Computed values

crystal; symmetry; system; functional; remark; result
α-PbO2-type TiO2 with 1 Pb for Ti and 2 F for O in 8 formula units; -; lowest arrangement found, stress-free, space group P1; HSE06 on r2SCAN+rVV10 geometries; "not checked against measurements; the α-PbO2-type cell is partly reconstructed; functionals give different forms of the α-PbO2-type cell; the α-PbO2-type cell's phonons weren't tested"; calculated band gap 3.0 eV
reaction Ti(CH3C(CH3)O)* → Ti* + CH3C(CH3)O* on Al-terminated γ-TiAl(110); -; -; harmonic transition-state theory on rev-vdW-DF2; this method missed its lab check on barriers; "log10 kf(200 °C) in s⁻¹ -4.7; log10 kf(300 °C) in s⁻¹ -1.6; log10 kf(400 °C) in s⁻¹ 0.6; log10 of the backward rate constant in site⁻¹ s⁻¹ at 300 °C and unit coverages 4.8"
O-site vacancy in the amorphous phase of InGaZnO₄; -; -; HSE06 (relaxed in HSE06); "a learned potential made the glass; probably too shallow; leaves out levels buried in the valence band; some of its traps are shallow in r2SCAN, and may ionise in a larger cell"; standard deviation over sites of the occupied Kohn-Sham defect level, charge 0 0.33 eV
wurtzite aluminium nitride; P6₃mc; N antisite on the Al site, charge -2, spin 1, about Cs symmetry, nucleus: Al with 4 N at 1.88 to 1.90 Å, 5.41 Å from the atom with the most spin, mean of 2 alike; HSE06; -; "spin-up minus spin-down electron count in the atom's Voronoi cell 0.002 electrons; p-orbital spin population in the atom's PAW sphere 0.001 electrons"
gas-phase reaction WF₆ + HCOOH → W(HCOO)F₅ + HF; -; -; ωB97M-V//ωB97X-D3(BJ) (ωB97X-V for some structures); -; "Eckart transmission coefficient for the highest-energy transition state at 100 °C 1; Eckart transmission coefficient for the highest-energy transition state at 200 °C 1; Eckart transmission coefficient for the highest-energy transition state at 300 °C 1; Eckart transmission coefficient for the highest-energy transition state at 400 °C 1"
amorphous In-Ga-Zn oxide (In:Ga:Zn = 3:1:2); -; O atom (neighbours Ga at 1.88 Å (which has 4 O), Zn at 1.94 Å (4 O), Ga at 2.07 Å (5 O)), defect-free, quenched sample 4, 1 eV broadening, energy scale calibrated to ZnO's measured peak; r2SCAN with half a core hole; "not checked against measurements; a learned potential made the glass"; "O K-edge absorption cross section at the 1st of 3 peaks 1.25 Mb; O K-edge XAS peak cross-section (peak 2 of 3) 1.00 Mb; O K-edge XAS peak height (absolute cross section, 3rd of 3 peaks) 0.52 Mb"
the reaction Ti(NH3)F* → Ti(NH2)F* + H* on N/Ti-terminated TiN(100); -; -; harmonic transition-state theory on r2SCAN+rVV10//rev-vdW-DF2; the same calculation in rev-vdW-DF2 missed its lab check on barriers; "log10 kf(200 °C) in s⁻¹ 9.3; log10 kf(300 °C) in s⁻¹ 9.7; log10 kf(400 °C) in s⁻¹ 10.1; log10 of the backward rate constant in site⁻¹ s⁻¹ at 300 °C and unit coverages -0.5"
the gas-phase dissociative ionization e⁻ + GeMe2(vinyl) → GeMe2 + C2H3⁺ + 2 e⁻; -; -; CCSD(T)//ωB97X-D3(BJ); "not checked against measurements; a structure keeps a stray imaginary mode"; thermodynamic threshold energy at 0 K 11.10 eV
HCl/Ir(111); -; -; optB88-vdW//rev-vdW-DF2; the same calculation in rev-vdW-DF2 missed its lab check on binding energies; "adsorption free energy in the harmonic approximation at 200 °C and 10 Pa 0.67 eV; adsorption free energy in the harmonic approximation at 300 °C and 10 Pa 0.86 eV; adsorption free energy in the harmonic approximation at 400 °C and 10 Pa 1.04 eV"
IrAl; Pm-3m; randomly placed F atoms on Ir sites, 2.8 per 100 lattice sites, or 6% of the Ir sites; r2SCAN on PBEsol geometries; many defects may have changed form on relaxing; N(EF) 0.14 states/(eV atom)
the gas-phase dissociation Ni(MeCp)H → NiH + MeCp; -; -; ωB97M-V//ωB97X-D3(BJ); not checked against measurements; bond dissociation energy at 0 K 2.65 eV
4H-SiC; P63mc; Mo on C's site, 4H polytype, hexagonal (h) C site, neutral, Mo relaxed off the site, like an interstitial beside a vacancy, 1e20 defects/cm³, 300 K, relaxation-time approximation; HSE06 (partly with r2SCAN force constants) + T-matrix and Boltzmann transport; "the same calculation in r2SCAN missed its lab check; from a small supercell, whose images affect the defect strongly"; "frequency below which phonons contribute 50% of κL 2.1 THz; MFP at the 50% point of the phonon thermal conductivity accumulation function 2000 nm"